Compound & Symmetry & System & Theory & Remark & Result & measured \\
\hline
alpha-Al2O3 & - & silicon incorporated on the aluminum sublattice adjacent to hydrogen at an interstitial site, most favourable atomic arrangement for each defect charge & DD-r2SCAN & the supercell may bias an open shell's anisotropy; not checked against measurements & slope of the formation energy with tensile biaxial strain in the (001) plane (charge -1, Fermi level at the valence band top) -376 meV/%; slope of the formation energy with tensile strain under uniaxial stress along [100] (charge -1, Fermi level at the valence band top) -133 meV/% & - \\
CoAl & Pm-3m & suspended 0.84 nm diameter [111]-oriented nanowire, periodic Al12Co12 cell of 24 atoms, current parallel to the wire, at 300 K & r2SCAN on rescaled PBEsol geometries & not checked against measurements & ballistic conductance (Fermi level shifted by -0.2 eV) 4.40 G₀; ballistic conductance (Fermi level shifted by -0.1 eV) 3.64 G₀; ballistic conductance (Fermi level shifted by +0.1 eV) 3.35 G₀; ballistic conductance (Fermi level shifted by +0.2 eV) 2.55 G₀ & - \\
bare Ru(0001) & - & reaction Ru(chd)(CO)3 → C9H7O3Ru* + H* (by C-H scission; Ru(chd)(CO)3 = tricarbonyl(1,3-cyclohexadiene)ruthenium) at a full inhibitor layer of butanal (bound by butanal → C4H7O* + ½ H2; 3.8 per nm²), 1.57 nm² cell & rev-vdW-DF2//r2SCAN+rVV10 & not checked against measurements; the inhibitors move aside, over an unknown barrier & transition-state energy (relative to the separated reactants) 0.69 eV; activation barrier (from the adsorbed state) 1.32 eV; shift of the transition-state energy by the inhibitor (inhibited less uninhibited surface, each at its best site) 3.09 eV & - \\
Co(11-26) slab & P63/mmc & stepped surface with (0001) terraces, unreconstructed & RPBE on rescaled PBEsol geometries & not checked against measurements & work function 4.1 eV & Co (phase not stated): work function 5 eV (clean surface in vacuum) \\
La2CCl & R-3m & r2SCAN structure & PBEsol & - & mean Fermi velocity 5.09 ×10⁵ m/s & - \\
an isolated pair of neutral Se and Os atoms & - & lowest electronic state found, head-on collision, by centre-of-mass energy & scalar-relativistic LDA & not checked against measurements; lacks spin-orbit coupling, which matters here & distance of closest approach (at 1 eV) 1.685 Å; distance of closest approach (at 3 eV) 1.640 Å; distance of closest approach (at 10 eV) 1.531 Å; distance of closest approach (at 30 eV) 1.369 Å; distance of closest approach (at 100 eV) 1.141 Å & - \\
amorphous In-Ga-Zn oxide (In:Ga:Zn = 3:1:2) & - & In atom (bonded to 5 O; to 6 O without the defect; 2.58 Å from the defect) at an O vacancy (charge +2; the missing O was bonded to 1 In and 2 Zn; nearest metals Zn at 2.2 Å, In at 2.6 Å, Zn at 2.9 Å, Zn at 3.2 Å and In at 3.2 Å) & r2SCAN & such values missed their lab check, which had only other elements; a learned potential made the glass; the sign means little, as η is near 1 & quadrupole coupling C_Q of ¹¹⁵In 245 MHz; field-gradient asymmetry η 0.93 & - \\
monoclinic ZrO2 & P21/c & lithium incorporated on the zirconium sublattice, most favourable atomic arrangement for each defect charge & DD-r2SCAN & a doubtful state; not checked against measurements & transition level above valence band (0/-1) 1.89 eV; pressure coefficient of the transition level's height above the valence band (0/-1) -6 meV/GPa; pressure coefficient of the transition level's depth below the conduction band (0/-1) 8 meV/GPa & - \\
amorphous HfO2 surface bearing 6.7 OH groups per nm² & - & reaction O-H* + HfCl4 → O-HfCl3* + HCl at a full inhibitor layer of methanesulfonic acid (bound by MeSO3H + OH* → CH3SO3* + H2O; 4.2 per nm²), 1.19 nm² supercell, gas pressure 10 Pa & transition-state theory on r2SCAN+rVV10 & not checked against measurements; from a constrained structure, not a true saddle; one patch of a glass that a learned potential made; the products lie above the transition state; with estimated vibrations & log10 of the prefactor of the reaction from the adsorbed state in s⁻¹ (250 °C) 13.1 & - \\
Lu3Pd2Ga9 & Immm & crystal structure from r²SCAN, cell edges a, b, c in order of increasing length & HSE06 & - & ballistic conductance per area (across the (111) plane) 0.212 ×10¹⁵ S/m² & - \\
amorphous InGaZnO4 of low density (5.53 g/cm³) & - & O atom (neighbours Zn at 1.88 Å (which has 3 O), Zn at 1.93 Å (4 O), In at 2.01 Å (4 O); 3.39 Å from the defect) at an O vacancy (charge +2; the missing O was bonded to 2 In and 1 Zn; nearest metals Zn at 2.8 Å, In at 2.9 Å, Zn at 3.2 Å, In at 3.3 Å and Ga at 3.6 Å) & r2SCAN & not checked against measurements; a learned potential made the glass; without the cell's charged background, about 0.2 eV higher per unit of positive charge; with the core hole its sign may differ & initial-state O 1s binding-energy shift (relative to its element's mean in the defect-free film) 0.04 eV; initial-state O 1s binding-energy shift (relative to the same atom without the defect) 0.40 eV & - \\
gas-phase reaction Ti(OMe)4 + NH3 → Ti(NH2)(OMe)3 + MeOH & - & - & r2SCAN-D4//PBE0-D3(BJ) & not checked against measurements & reaction enthalpy at 298 K 70.5 kJ/mol & - \\